Calculated properties

[LDA] trigonal Sn5Ge5Si2 (space group #156), As_Ge (site 1 of 5), 1 in 15 (remark: doubtful: it includes the strain energy of another functional's geometry): substitution energy = 0.2 eV
[EV93] tetragonal BaCaRh2Ge2 (space group #99): density of states within about 0.4 eV of the Fermi level = 0.511 states/eV per atom
[r2SCAN] ZrWO4 (space group I41/amd), (110) surface, 5.2 Å film: density of states within about 0.2 eV of the Fermi level = 0.221 states/eV per atom
[HSE06] orthorhombic CuPtSb(001) (space group #64), 6.4 Å film: density of states within about 0.2 eV of the Fermi level = 0.376 states/eV per atom
[r2SCAN] monoclinic NaSO2(001) (space group #13), 5.8 Å film: electron affinity = 1.6 eV
[LDA] hexagonal Mg3Ir2RhIn3(10-10) (space group #189), 19.9 Å film (remark: doubtful: it includes the strain energy of another functional's geometry): surface energy = 1.5 J/m2
[PBEsol] tetragonal MgY2Ga2 (space group #127): energy of formation = -0.6 eV/atom
[HSE06] HfAlC2 (space group P4/mmm), (110) surface, 6.8 Å film: density of states within about 0.2 eV of the Fermi level = 0.464 states/eV per atom